Computed values

With optB88-vdW//rev-vdW-DF2, we obtain for the reaction Ru(cyclo[CCHCHCHCH])(Cp)* → Ru(Cp)* + cyclo[CCHCHCHCH]* on Ru(10-11) (remark: this method puts whole depositions too far uphill) an energy of reaction with all species adsorbed separately of -0.01 eV.